r2SCAN meta-GGA predicts that CoNi₁₂Al₃ in P4/mmm has a mean Bader basin volume (Co) of 10.3 Å³, a mean Bader basin volume (Ni) of 12.4 Å³ and a mean Bader basin volume (Al) of 5.0 Å³.
r2SCAN meta-GGA predicts that ScZr₂InC in P4/mmm has a mean Bader basin volume (Sc) of 11.6 Å³, a mean Bader basin volume (Zr) of 16.5 Å³, a mean Bader basin volume (In) of 34.0 Å³ and a mean Bader basin volume (C) of 16.0 Å³.
r²SCAN+rVV10 gives Ni₅PtTe₁₂ in C2/m a mean Bader basin volume (Ni) of 12.4 Å³, a mean Bader basin volume (Pt) of 20.6 Å³ and a mean Bader basin volume (Te) of 28.8 Å³.
r2SCAN meta-GGA gives RhPd2Ga8 in C2/m a mean Bader basin volume (Rh) of 19.2 Å³, a mean Bader basin volume (Pd) of 18.6 Å³ and a mean Bader basin volume (Ga) of 15.3 Å³.
r2SCAN meta-GGA gives Ca₁₂Zn₆Ga in Im-3 a mean Bader basin volume (Ca) of 18.8 Å³, a mean Bader basin volume (Zn) of 45.1 Å³ and a mean Bader basin volume (Ga) of 67.1 Å³.
r2SCAN meta-GGA gives SrZnP in Pnma a mean Bader basin volume (Sr) of 19.4 Å³, a mean Bader basin volume (Zn) of 21.2 Å³ and a mean Bader basin volume (P) of 32.7 Å³.
r2SCAN meta-GGA predicts that KPr(SeO₄)₂ in P2₁/c has a mean Bader basin volume (K) of 19.4 Å³, a mean Bader basin volume (Pr) of 16.7 Å³, a mean Bader basin volume (Se) of 8.3 Å³ and a mean Bader basin volume (O) of 15.9 Å³.
r²SCAN+U predicts that NaMn2CrF8 in Cmmm has a mean Bader basin volume (Na) of 7.9 Å³, a mean Bader basin volume (Mn) of 10.2 Å³, a mean Bader basin volume (Cr) of 7.6 Å³ and a mean Bader basin volume (F) of 14.6 Å³.
r2SCAN meta-GGA gives NbMnRh6 in P4/mmm a mean Bader basin volume (Nb) of 11.7 Å³, a mean Bader basin volume (Mn) of 10.0 Å³ and a mean Bader basin volume (Rh) of 15.2 Å³.
r2SCAN meta-GGA gives Sc₂TeS in P6₃/mmc a mean Bader basin volume (Sc) of 11.5 Å³, a mean Bader basin volume (Te) of 35.2 Å³ and a mean Bader basin volume (S) of 25.9 Å³.
r2SCAN meta-GGA predicts that La₂Pd₃Cu in Pmm2 has a mean Bader basin volume (La) of 21.8 Å³, a mean Bader basin volume (Pd) of 23.6 Å³ and a mean Bader basin volume (Cu) of 18.2 Å³.
r2SCAN meta-GGA gives TiSe in Pnma a mean Bader basin volume (Ti) of 11.2 Å³ and a mean Bader basin volume (Se) of 23.9 Å³.
r²SCAN+U predicts that KSrNpCl₆ in P-31c has a mean Bader basin volume (K) of 22.7 Å³, a mean Bader basin volume (Sr) of 19.2 Å³, a mean Bader basin volume (Np) of 21.4 Å³ and a mean Bader basin volume (Cl) of 38.5 Å³.
r2SCAN meta-GGA gives MnNi₆Pt₅ in Cmmm a mean Bader basin volume (Mn) of 10.0 Å³, a mean Bader basin volume (Ni) of 10.4 Å³ and a mean Bader basin volume (Pt) of 16.7 Å³.
r2SCAN meta-GGA predicts that Pd₅Sn in Cmme has a mean Bader basin volume (Pd) of 15.7 Å³ and a mean Bader basin volume (Sn) of 15.2 Å³.
r²SCAN+rVV10 gives C₈H₅FO₄ in P2₁/m a mean Bader basin volume (C) of 8.4 Å³, a mean Bader basin volume (H) of 4.3 Å³, a mean Bader basin volume (O) of 18.0 Å³ and a mean Bader basin volume (F) of 14.9 Å³.